First-principles data

With GFN1-xTB (tight binding), we obtain for WMoS3Se [Cm] (ε_biax = +0.75% in the (100) plane) (remark: doubtful: it relaxed to a cell whose proportions differ from the given one's by over 8%) a volume of 17.8 Å³/atom.

Calculations on LiHS [Ama2] (sheared by +4.5% between the [001] and [010] axes) with GW (G0W0 from PBE) yield a calculated band gap of 5.78 eV.

Calculations on Ga3AlP2Bi2 [Amm2] with MACE-MPA-0 (machine-learned potential) (remark: doubtful: it relaxed to a cell whose proportions differ from the given one's by over 8%) yield a bulk modulus of 55 GPa.

Calculations on AlBNAs [P-6m2] with PET-OMat-S+D3(BJ) (machine-learned potential) yield a bulk modulus of 74 GPa.

Calculations on rhombohedral BaTiO3 [R3m] (ε_biax = +1% in the (0001) plane) with DFT-PBE yield an energy relative to the unstrained cell of 2.003 meV/atom and a mean in-plane stress, positive in tension of 2.610 GPa.

Calculations on HfZrTi2O8 [Amm2] with DFT-r2SCAN yield a lattice constant a of 3.489 Å, a lattice constant b of 6.966 Å, a lattice constant c of 10.36 Å, a density of 6.511 g/cm³ and a mean distance to the nearest neighbour of 1.979 Å.

With SevenNet-l3i5 (machine-learned potential), we obtain for InAlS3 [P63/mmc] a lowest optical phonon at the zone centre (negative if imaginary) of -26.53 cm⁻¹.

Calculations on LiSbTe2 [P-3m1] (uniaxial strain ε = -2% along [0001]) with MACE-MPA-0 (machine-learned potential) yield a volume of 28.5 Å³/atom.

Calculations on Co4HfZrSi4 [Cmmm] with PET-OMat-S (machine-learned potential) (remark: without LO-TO splitting) yield a highest zone-center phonon frequency of 500 cm-1.

Calculations on Al4N3P [P-43m] with DFT-r2SCAN yield a lattice constant a of 4.654 Å, a density of 2.981 g/cm³ and a mean distance to the nearest neighbour of 1.992 Å.

With DFT-PBEsol, we obtain for β-MoSi2 a shear modulus (Hill average) of 159.2 GPa, a Young's modulus (Hill average) of 385.4 GPa, an elastic constant C11 of 435.9 GPa, an elastic constant C12 of 80.72 GPa, an elastic constant C13 of 130.6 GPa and an elastic constant C33 of 442.2 GPa. Experimentally, MoSi2 (I4/mmm) has a shear modulus of 191 GPa and a Young's modulus of 407 GPa (ceramic, sintered).

With HSE06@PBE, we obtain for Pb3Si3N8 [R3] (on the lattice of Ge3Si3N8) a calculated band gap of 2.18 eV.